DFT results

Calculations on a neutral Ta-on-Hf antisite defect (Ta_Hf) in rhombohedral Hf3Zr3TaN8 (space group No. 166) (calculated in a cell of 30 atoms) with r2SCAN+SOC yield a density of electronic states g(E) within roughly 0.4 eV on either side of the Fermi level of 0.297 states/eV per atom. With HSE06, we obtain for a neutral Ni-on-Y antisite in Y2Ni3ZnGa4 (space group P-4m2) (30-atom cell, from the pure elements) (remark: doubtful: it includes the strain energy of another functional's geometry) a formation enthalpy of 3.9 eV. With r2SCAN+D3(BJ), we obtain for orthorhombic MgZnSe2 (space group No. 31) (remark: doubtful: it includes the strain energy of another functional's geometry) a ΔE_f of -1.1 eV atom⁻¹. Calculations on a (010)-oriented surface of orthorhombic PuNiC2 (space group No. 38) (9.0 Å thick film) with PBEsol+SOC yield a surface energy of 2.3 J m⁻².